Calculations on GaCl3 adsorbed on a full inhibitor layer of (dimethylamino)trimethylsilane (bound by SiMe3(NMe2) + H* → SiC3H9* + C2H7N; 2.5 per nm²) on non-crystalline HfO₂ with 6.7 surface OH groups per square nanometer (supercell area of 1.19 nm²) with rev-vdW-DF2//r²SCAN+rVV10 (remark: not checked against measurements; one patch of a glass that a learned potential made) yield a molecular adsorption energy (negative if bound) of -1.55 eV.